Simulation summary

## amorphous As27In15S58
r²SCAN with HSE06's shift results
remark: a learned potential made the glass; this method failed a lab check: Tauc gap, between like materials
theoretical Tauc bandgap Eg: 1.97 eV

## a-Hf0.67Al0.33O1.475N0.24
r²SCAN with HSE06's shift results
remark: a learned potential made the glass
theoretical Tauc bandgap Eg: 4.41 eV
optical constant n at 633 nm: 2.077

## amorphous 67ZrO2-17HfO2-16BaO (mol%)
r²SCAN with HSE06's shift results
remark: a learned potential made the glass
theoretical Tauc bandgap Eg: 5.26 eV
optical constant n at 633 nm: 2.084

## amorphous 55.6HfO2-33.3SiO2-11.1Ta2O5 (mol%)
r²SCAN with HSE06's shift results
remark: a learned potential made the glass
theoretical Tauc bandgap Eg: 5.10 eV
optical constant n at 633 nm: 1.916

## amorphous 55.9HfO2-30.1SiO2-7.5La2O3-6.5TiO2 (mol%)
r²SCAN with HSE06's shift results
remark: a learned potential made the glass
theoretical Tauc bandgap Eg: 4.79 eV
optical constant n at 633 nm: 1.937

## a-Ge34Sb13S30Te23
r²SCAN with HSE06's shift results
remark: a learned potential made the glass; this method failed a lab check: Tauc gap, between like materials
theoretical Tauc bandgap Eg: 0.724 eV

## amorphous 27.8Ta2O5-38.9HfO2-11.1Al2O3-22.2ZrO2 (mol%)
r²SCAN with HSE06's shift results
remark: a learned potential made the glass
theoretical Tauc bandgap Eg: 4.89 eV
optical constant n at 633 nm: 2.058

## a-Ge30Sb25Te45
r²SCAN with HSE06's shift results
remark: a learned potential made the glass; this method failed a lab check: Tauc gap, between like materials
theoretical Tauc bandgap Eg: 0.472 eV

## a-Si0.62Sr0.38O1.478N0.094
r²SCAN with HSE06's shift results
remark: a learned potential made the glass
theoretical Tauc bandgap Eg: 5.73 eV
optical constant n at 633 nm: 1.626

## a-As15S85
r²SCAN with HSE06's shift results
remark: a learned potential made the glass; this method failed a lab check: Tauc gap, between like materials
theoretical Tauc bandgap Eg: 2.31 eV

## amorphous Hf68Al18Zr14 oxynitride with 18% N
r²SCAN with HSE06's shift results
remark: a learned potential made the glass
theoretical Tauc bandgap Eg: 4.23 eV
optical constant n at 633 nm: 2.196

## amorphous 59SiO2-24ZrO2-17GeO2 (mol%)
r²SCAN with HSE06's shift results
remark: a learned potential made the glass
theoretical Tauc bandgap Eg: 5.95 eV
optical constant n at 633 nm: 1.630

## amorphous 63HfO2-26La2O3-11Ta2O5 (mol%)
r²SCAN with HSE06's shift results
remark: a learned potential made the glass
theoretical Tauc bandgap Eg: 5.29 eV
optical constant n at 633 nm: 2.085

## a-As40Se43Te17
r²SCAN with HSE06's shift results
remark: a learned potential made the glass; this method failed a lab check: Tauc gap, between like materials
theoretical Tauc bandgap Eg: 1.21 eV

## a-Al0.57Y0.33Hf0.1O1.089N0.307
r²SCAN with HSE06's shift results
remark: a learned potential made the glass
theoretical Tauc bandgap Eg: 4.33 eV
optical constant n at 633 nm: 1.971

## amorphous Ge85Al10La5 oxide
r²SCAN with HSE06's shift results
remark: a learned potential made the glass
theoretical Tauc bandgap Eg: 4.52 eV
optical constant n at 633 nm: 1.688

## amorphous As5Se80S15
r²SCAN with HSE06's shift results
remark: a learned potential made the glass; this method failed a lab check: Tauc gap, between like materials
theoretical Tauc bandgap Eg: 1.46 eV

## amorphous La oxide
r²SCAN with HSE06's shift results
remark: a learned potential made the glass
theoretical Tauc bandgap Eg: 4.77 eV
optical constant n at 633 nm: 2.081

## a-As29Ge5Te66
r²SCAN with HSE06's shift results
remark: a learned potential made the glass; this method failed a lab check: Tauc gap, between like materials
theoretical Tauc bandgap Eg: 0.666 eV

## amorphous 59HfO2-41ZrO2 (mol%)
r²SCAN with HSE06's shift results
remark: a learned potential made the glass
theoretical Tauc bandgap Eg: 5.22 eV
optical constant n at 633 nm: 2.133

## amorphous 39.5Ta2O5-45ZnO-15.5Nb2O5 (mol%)
r²SCAN with HSE06's shift results
remark: a learned potential made the glass
theoretical Tauc bandgap Eg: 4.54 eV
optical constant n at 633 nm: 2.068

## a-Si0.56Zr0.24Al0.2O1.629N0.181
r²SCAN with HSE06's shift results
remark: a learned potential made the glass
theoretical Tauc bandgap Eg: 4.87 eV
optical constant n at 633 nm: 1.731

## amorphous 71.4TiO2-20.5HfO2-8.1Nb2O5 (mol%)
r²SCAN with HSE06's shift results
remark: a learned potential made the glass
theoretical Tauc bandgap Eg: 4.05 eV
optical constant n at 633 nm: 2.363

## amorphous Zr63Si29Hf8 oxide
r²SCAN with HSE06's shift results
remark: a learned potential made the glass
theoretical Tauc bandgap Eg: 5.31 eV
optical constant n at 633 nm: 1.984